First-principles data

AgBaSeF (101) (space group P4/nmm, tetragonal), top layer Ba, then AgF, from the bulk band edges by hybrid DFT (HSE06) → conduction band minimum below the vacuum level 1.12 eV
Al2Cs2Si3O10 (010) (space group Fdd2, orthorhombic), top layer AlO, then O, from the bulk band edges by hybrid DFT (HSE06) → VBM depth below vacuum 8.04 eV
MoTl2RbBr8 (space group P2/m, monoclinic) by r²SCAN+U+rVV10 → nearest-neighbour bond length d(Mo–Br) 2.59 Å, nearest-neighbour bond length d(Tl–Br) 2.97 Å, nearest-neighbour bond length d(Rb–Br) 3.37 Å
BGSe (010) (space group Pc, monoclinic), top layer a half-occupied layer of Se, then BaGaSe by r²SCAN+rVV10 → filled surface-state level above E_v 0.32 eV, offset of the empty surface band minimum below the bulk CBM 0.24 eV, mean tensile surface stress (τ_11 + τ_22)/2 0.4 N/m
Sr6Rh5O15 (space group R32), (21-31) surface, ending in O (out of RhO2) over Sr (out of SrO), half a plane of O, Rh, SrO, RhO, 2 O and RhO2, from the bulk band edges by hybrid DFT (HSE06) → VBM depth below vacuum 4.83 eV
Cd2Si2AsP3 (001) (space group C2, monoclinic), top layer a half-occupied layer of As, then Cd by DFT (r2SCAN) → perpendicular relaxation of the outermost arsenic atoms away from the slab's central plane -0.33 Å
TlGd2 (11-20) (space group P6_3/mmc, hexagonal), top layer TlGd2, then TlGd2 by DFT (r2SCAN) → perpendicular relaxation of the outermost thallium atoms away from the slab's central plane -0.06 Å
ErBi2O4Br (space group P4/mmm), (001) surface, ending in half a plane of Br over Bi, from the bulk band edges by hybrid DFT (HSE06) (remark: 4f levels left out) → conduction band minimum below the vacuum level 5.02 eV